Formula  Space group  System  Theory  Result
O  C2/m  at 6 GPa  r2SCAN+D3(BJ)  calculated minimum vertical band gap 1.009 eV
triclinic CuGaCl4  P-1, #2  -  HSEsol  calculated minimum vertical band gap 3.499 eV
trigonal MgCd2F6  P-31m, #162  constrained to the MgZn2F6 lattice  vdW-DF-cx  calculated minimum vertical band gap 4.666 eV
monoclinic MgV2O2F8  C2/m, #12  pressurized to 1 GPa  rev-vdW-DF2  calculated minimum vertical band gap 3.180 eV
Cs2TiI6 double perovskite  -  -  r2SCAN+D3(BJ)-ATM  calculated minimum vertical band gap 1.087 eV
vacancy-ordered double perovskite Rb2PtCl6  -  (001) plane strained biaxially by +0.5%  DD-RSH-CAM  calculated minimum vertical band gap 4.971 eV
Ta2NbSbO10  Pm  +3% biaxial strain in the (010) plane  PBE0@PBE  calculated minimum vertical band gap 4.498 eV
Ba2AlNbO6  Fm-3m  +2% biaxial strain in the (111) plane, other dimensions held  HSE06  calculated minimum vertical band gap 4.460 eV; strain energy per atom 12.39 meV/atom; average of the two in-plane principal stresses (tension taken as positive) 8.060 GPa
Bi2TeO6  Aea2  -  DSH  calculated minimum vertical band gap 3.392 eV; median energy of optical excitations 8.972 eV
trigonal ordered InTe0.5Se0.5  P3m1, #156  -  HSE06+D3  calculated minimum vertical band gap 0.851 eV
monoclinic ordered Y3Sc0.5In0.5N4  C2/m, #12  (001) plane strained biaxially by +2%  PBEsol  calculated minimum vertical band gap 0.633 eV
monoclinic Sn3ZrSSe7  Cm, #8  -  HSE06  calculated minimum vertical band gap 1.044 eV